{"formula": "clean Ru(0001)", "case": "reaction [C6H6N]* + Hf(MeCp)2Me2 → Me* + [C6H6N]Hf(MeCp)2Me* (Hf(MeCp)2Me2 = dimethylbis(methylcyclopentadienyl)hafnium) at a full inhibitor layer of aniline (bound by aniline → C6H6N* + ½ H2; 1.9 per nm²), 1.57 nm² supercell", "xc": "rev-vdW-DF2//r2SCAN+rVV10", "remark": "not checked against measurements; an unconfirmed saddle", "ETS relative to the separated reactants [eV]": -0.37, "activation energy from the adsorbed state [eV]": 0.46}
{"formula": "clean W(110)", "case": "reaction Mo(CO)6 → Mo(CO)5* + CO* at a full inhibitor layer of 1-octanethiol (bound by OctSH → C8H17S* + ½ H2; 6.1 per nm²), 1.48 nm² supercell", "xc": "r2SCAN+rVV10", "remark": "not checked against measurements; the inhibitors move aside, over an unknown barrier; the top may be a constrained point on the way into the layer", "ETS relative to the separated reactants [eV]": 4.52, "ΔETS = ETS(with inhibitor) − ETS(without inhibitor), best site on each surface [eV]": 10.13}
{"formula": "clean Cu(111)", "case": "reaction [C3H3N2]* + Ru(tmm)(CO)3 → [C3H3N2]Ru(tmm)(CO)2* + CO (Ru(tmm)(CO)3 = tricarbonyl(trimethylenemethane)ruthenium) at a full inhibitor layer of imidazole (bound by imidazole → C3H3N2* + ½ H2; 6.1 per nm²), 1.48 nm² supercell", "xc": "r2SCAN+rVV10", "remark": "not checked against measurements; from a constrained structure, not a true saddle", "ETS relative to the separated reactants [eV]": 2.89, "activation energy from the adsorbed state [eV]": 3.34}
{"formula": "clean TiN (100) facet", "case": "reaction [C4H9S]* + GaMe3 → Me* + [C4H9S]GaMe2 (GaMe3 = trimethylgallium) at a full inhibitor layer of butanethiol (bound by BuSH → C4H9S* + ½ H2; 5.6 per nm²), 1.78 nm² supercell", "xc": "optB88-vdW//r2SCAN+rVV10", "remark": "not checked against measurements; from a constrained structure, not a true saddle; the products lie above the transition state; the reference layer relaxed to a lower form; the top may be a constrained point on the way into the layer", "ETS relative to the separated reactants [eV]": 1.52}